formula & space group & theory & result \\
\hline
hexagonal Sc₃Au₅ & P6̄2m & DFT-r2SCAN & ωp 3.60 eV; r.m.s. Fermi speed 4.11 ×10⁵ m/s; λ × ρ0 17.3 ×10⁻¹⁶ Ω m²; minimum unscreened plasma frequency 3.19 eV; max. plasma freq. 4.31 eV; product of resistivity and electron mean free path along the most favourable axis 13.8 ×10⁻¹⁶ Ω m² \\
rhombohedral Cu₆Al & R3̄ & DFT-r2SCAN & ωp 7.92 eV; r.m.s. Fermi speed 9.59 ×10⁵ m/s; λ × ρ0 7.84 ×10⁻¹⁶ Ω m²; minimum unscreened plasma frequency 7.69 eV; max. plasma freq. 8.03 eV; product of resistivity and electron mean free path along the most favourable axis 7.63 ×10⁻¹⁶ Ω m² \\
cubic RhPdAuSn & F4̄3m & DFT-r2SCAN & ωp 6.09 eV; r.m.s. Fermi speed 6.53 ×10⁵ m/s; λ × ρ0 9.37 ×10⁻¹⁶ Ω m² \\
SrCa2Ni & Cmcm & r²SCAN+rVV10 & ωp 2.38 eV; r.m.s. Fermi speed 3.62 ×10⁵ m/s; λ × ρ0 33.4 ×10⁻¹⁶ Ω m²; minimum unscreened plasma frequency 2.01 eV; max. plasma freq. 2.78 eV; product of resistivity and electron mean free path along the most favourable axis 24.8 ×10⁻¹⁶ Ω m² \\
La6Ge2AsSe3 & C2/m & r²SCAN+rVV10 & ωp 2.67 eV; r.m.s. Fermi speed 5.94 ×10⁵ m/s; λ × ρ0 41.8 ×10⁻¹⁶ Ω m²; minimum unscreened plasma frequency 2.39 eV; max. plasma freq. 2.85 eV; product of resistivity and electron mean free path along the most favourable axis 37.0 ×10⁻¹⁶ Ω m² \\
hexagonal Ti₄GeN₃ & P6₃/mmc & DFT-r2SCAN & ωp 4.33 eV; r.m.s. Fermi speed 4.26 ×10⁵ m/s; λ × ρ0 12.0 ×10⁻¹⁶ Ω m²; minimum unscreened plasma frequency 4.17 eV; max. plasma freq. 4.41 eV; product of resistivity and electron mean free path along the most favourable axis 11.2 ×10⁻¹⁶ Ω m² \\
hexagonal Hf₅NiSb₃ & P6₃/mcm & DFT-r2SCAN & ωp 3.18 eV; r.m.s. Fermi speed 3.54 ×10⁵ m/s; λ × ρ0 19.1 ×10⁻¹⁶ Ω m²; minimum unscreened plasma frequency 2.33 eV; max. plasma freq. 4.41 eV; product of resistivity and electron mean free path along the most favourable axis 10.8 ×10⁻¹⁶ Ω m² \\
cubic LiSc₂Ir & Fm3̄m & DFT-r2SCAN & ωp 4.01 eV; r.m.s. Fermi speed 4.30 ×10⁵ m/s; λ × ρ0 13.2 ×10⁻¹⁶ Ω m² \\
orthorhombic SrCoNb₂N₄ & Cmcm & DFT-r2SCAN & ωp 1.20 eV; r.m.s. Fermi speed 2.43 ×10⁵ m/s; λ × ρ0 91.5 ×10⁻¹⁶ Ω m²; minimum unscreened plasma frequency 0.57 eV; max. plasma freq. 1.87 eV; product of resistivity and electron mean free path along the most favourable axis 39.8 ×10⁻¹⁶ Ω m² \\
NbV6Mo & Amm2 & DFT-r2SCAN & ωp 4.09 eV; r.m.s. Fermi speed 2.65 ×10⁵ m/s; λ × ρ0 8.54 ×10⁻¹⁶ Ω m²; minimum unscreened plasma frequency 2.98 eV; max. plasma freq. 5.42 eV; product of resistivity and electron mean free path along the most favourable axis 5.14 ×10⁻¹⁶ Ω m² \\
Sr8PdAu2 & C2/m & DFT-r2SCAN & ωp 2.07 eV; r.m.s. Fermi speed 3.28 ×10⁵ m/s; λ × ρ0 40.5 ×10⁻¹⁶ Ω m²; minimum unscreened plasma frequency 1.74 eV; max. plasma freq. 2.39 eV; product of resistivity and electron mean free path along the most favourable axis 31.7 ×10⁻¹⁶ Ω m² \\
triclinic Y₃CoAg & P1̄ & DFT-r2SCAN & ωp 1.94 eV; r.m.s. Fermi speed 2.10 ×10⁵ m/s; λ × ρ0 29.4 ×10⁻¹⁶ Ω m²; minimum unscreened plasma frequency 1.58 eV; max. plasma freq. 2.36 eV; product of resistivity and electron mean free path along the most favourable axis 20.1 ×10⁻¹⁶ Ω m² \\
Mg8Ag6Al & R-3 & DFT-r2SCAN & ωp 5.18 eV; r.m.s. Fermi speed 7.35 ×10⁵ m/s; λ × ρ0 14.7 ×10⁻¹⁶ Ω m²; minimum unscreened plasma frequency 4.97 eV; max. plasma freq. 5.29 eV; product of resistivity and electron mean free path along the most favourable axis 14.7 ×10⁻¹⁶ Ω m² \\
orthorhombic Sr₃Au₅ & Cmcm & DFT-r2SCAN & ωp 3.10 eV; r.m.s. Fermi speed 5.59 ×10⁵ m/s; λ × ρ0 30.9 ×10⁻¹⁶ Ω m²; minimum unscreened plasma frequency 2.51 eV; max. plasma freq. 3.46 eV; product of resistivity and electron mean free path along the most favourable axis 26.1 ×10⁻¹⁶ Ω m² \\
hexagonal La₂CuAgSi₂ & P6̄m2 & DFT-r2SCAN & ωp 2.06 eV; r.m.s. Fermi speed 3.73 ×10⁵ m/s; λ × ρ0 49.5 ×10⁻¹⁶ Ω m²; minimum unscreened plasma frequency 0.84 eV; max. plasma freq. 2.45 eV; product of resistivity and electron mean free path along the most favourable axis 36.3 ×10⁻¹⁶ Ω m² \\
monoclinic Ni₂RhSi₂ & C2/m & DFT-r2SCAN & ωp 3.10 eV; r.m.s. Fermi speed 3.29 ×10⁵ m/s; λ × ρ0 19.1 ×10⁻¹⁶ Ω m²; minimum unscreened plasma frequency 2.05 eV; max. plasma freq. 3.93 eV; product of resistivity and electron mean free path along the most favourable axis 12.7 ×10⁻¹⁶ Ω m² \\
Y4Ru3Ga & P4/mmm & DFT-r2SCAN & ωp 4.87 eV; r.m.s. Fermi speed 5.70 ×10⁵ m/s; λ × ρ0 12.5 ×10⁻¹⁶ Ω m²; minimum unscreened plasma frequency 4.74 eV; max. plasma freq. 5.12 eV; product of resistivity and electron mean free path along the most favourable axis 11.9 ×10⁻¹⁶ Ω m² \\
hexagonal La₆FeGa₂ & P6̄2m & DFT-r2SCAN & ωp 1.59 eV; r.m.s. Fermi speed 2.04 ×10⁵ m/s; λ × ρ0 43.6 ×10⁻¹⁶ Ω m²; minimum unscreened plasma frequency 1.45 eV; max. plasma freq. 1.84 eV; product of resistivity and electron mean free path along the most favourable axis 36.8 ×10⁻¹⁶ Ω m² \\
tetragonal Ta₄MnGe & P4/mcc & DFT-r2SCAN & ωp 1.72 eV; r.m.s. Fermi speed 1.66 ×10⁵ m/s; λ × ρ0 30.8 ×10⁻¹⁶ Ω m²; minimum unscreened plasma frequency 1.70 eV; max. plasma freq. 1.75 eV; product of resistivity and electron mean free path along the most favourable axis 29.9 ×10⁻¹⁶ Ω m² \\
orthorhombic MnPd₅Au₂ & Pbam & DFT-r2SCAN & ωp 4.02 eV; r.m.s. Fermi speed 4.24 ×10⁵ m/s; λ × ρ0 15.1 ×10⁻¹⁶ Ω m²; minimum unscreened plasma frequency 3.85 eV; max. plasma freq. 4.28 eV; product of resistivity and electron mean free path along the most favourable axis 14.0 ×10⁻¹⁶ Ω m² \\
hexagonal Ta₂TeSe₃ & P6̄m2 & r²SCAN+rVV10 & ωp 1.92 eV; r.m.s. Fermi speed 2.73 ×10⁵ m/s; λ × ρ0 39.3 ×10⁻¹⁶ Ω m²; minimum unscreened plasma frequency 0.67 eV; max. plasma freq. 2.30 eV; product of resistivity and electron mean free path along the most favourable axis 27.4 ×10⁻¹⁶ Ω m² \\
tetragonal NiZnAl₄ & I4₁/amd & DFT-r2SCAN & ωp 6.76 eV; r.m.s. Fermi speed 9.59 ×10⁵ m/s; λ × ρ0 11.0 ×10⁻¹⁶ Ω m²; minimum unscreened plasma frequency 6.62 eV; max. plasma freq. 7.03 eV; product of resistivity and electron mean free path along the most favourable axis 10.6 ×10⁻¹⁶ Ω m² \\
orthorhombic Sr₃TlBi₂ & Immm & r²SCAN+rVV10 & ωp 1.95 eV; r.m.s. Fermi speed 6.50 ×10⁵ m/s; λ × ρ0 85.4 ×10⁻¹⁶ Ω m²; minimum unscreened plasma frequency 0.54 eV; max. plasma freq. 3.26 eV; product of resistivity and electron mean free path along the most favourable axis 30.8 ×10⁻¹⁶ Ω m² \\
tetragonal YAu₄ & I4/m & DFT-r2SCAN & ωp 4.83 eV; r.m.s. Fermi speed 7.41 ×10⁵ m/s; λ × ρ0 17.5 ×10⁻¹⁶ Ω m²; minimum unscreened plasma frequency 4.78 eV; max. plasma freq. 4.86 eV; product of resistivity and electron mean free path along the most favourable axis 16.7 ×10⁻¹⁶ Ω m² \\
SrNiSb & C2/m & r²SCAN+rVV10 & ωp 3.10 eV; r.m.s. Fermi speed 3.76 ×10⁵ m/s; λ × ρ0 22.6 ×10⁻¹⁶ Ω m²; minimum unscreened plasma frequency 1.44 eV; max. plasma freq. 4.01 eV; product of resistivity and electron mean free path along the most favourable axis 16.7 ×10⁻¹⁶ Ω m² \\
cubic TiCu₄Sn & F4̄3m & DFT-r2SCAN & ωp 2.19 eV; r.m.s. Fermi speed 2.53 ×10⁵ m/s; λ × ρ0 36.9 ×10⁻¹⁶ Ω m²; transport spin polarization Pt -15 % \\
MoMnSb & F-43m & DFT-r2SCAN & ωp 2.10 eV; r.m.s. Fermi speed 3.93 ×10⁵ m/s; λ × ρ0 45.9 ×10⁻¹⁶ Ω m² \\
orthorhombic Ba₂CaIr & Immm & r²SCAN+rVV10 & ωp 2.26 eV; r.m.s. Fermi speed 3.99 ×10⁵ m/s; λ × ρ0 40.1 ×10⁻¹⁶ Ω m²; minimum unscreened plasma frequency 2.10 eV; max. plasma freq. 2.54 eV; product of resistivity and electron mean free path along the most favourable axis 33.4 ×10⁻¹⁶ Ω m² \\
orthorhombic SrMgNi₂In₄ & Amm2 & DFT-r2SCAN & ωp 4.37 eV; r.m.s. Fermi speed 6.28 ×10⁵ m/s; λ × ρ0 17.2 ×10⁻¹⁶ Ω m²; minimum unscreened plasma frequency 3.82 eV; max. plasma freq. 4.73 eV; product of resistivity and electron mean free path along the most favourable axis 14.6 ×10⁻¹⁶ Ω m² \\
MgRu4Sn3 & I4/mmm & DFT-r2SCAN & ωp 5.56 eV; r.m.s. Fermi speed 8.18 ×10⁵ m/s; λ × ρ0 13.2 ×10⁻¹⁶ Ω m²; minimum unscreened plasma frequency 5.26 eV; max. plasma freq. 5.70 eV; product of resistivity and electron mean free path along the most favourable axis 12.5 ×10⁻¹⁶ Ω m² \\
tetragonal TiV₂Rh₉ & P4/mmm & DFT-r2SCAN & ωp 5.30 eV; r.m.s. Fermi speed 5.16 ×10⁵ m/s; λ × ρ0 9.54 ×10⁻¹⁶ Ω m²; minimum unscreened plasma frequency 5.02 eV; max. plasma freq. 5.44 eV; product of resistivity and electron mean free path along the most favourable axis 8.88 ×10⁻¹⁶ Ω m² \\
monoclinic Cr₃Ir₇ & C2/m & DFT-r2SCAN & ωp 3.84 eV; r.m.s. Fermi speed 3.46 ×10⁵ m/s; λ × ρ0 12.9 ×10⁻¹⁶ Ω m²; minimum unscreened plasma frequency 2.86 eV; max. plasma freq. 4.50 eV; product of resistivity and electron mean free path along the most favourable axis 9.84 ×10⁻¹⁶ Ω m² \\